Computed values

ruthenium monoaluminide (Pm-3m), atomic oxygen adsorbed on the (110) surface, unreconstructed, with the step along [1-11], on the vicinal (5 4 -1) surface with terraces 10.9 Å wide, one O per 10.3 Å of step, with O at the step, bonded to 1 Al of the step's edge, 1 Ru of the step's edge and 1 Ru of the terrace
functional: r2SCAN+rVV10 on rescaled PBEsol geometries
remark: not checked against measurements; run without spin, though a magnetic state may lie lower
energy relative to the most stable terrace site: -0.06 eV

titanium(III) nitride (Fm-3m), atomic chlorine adsorbed on the (100) surface, unreconstructed, with the step along [010], on the vicinal (501) surface with terraces 10.5 Å wide, one Cl per 8.4 Å of step, with Cl in the terrace's middle, bonded to 1 Ti of the terrace
functional: r2SCAN+rVV10 on rescaled PBEsol geometries
remark: not checked against measurements
energy relative to the most stable terrace site: 0.08 eV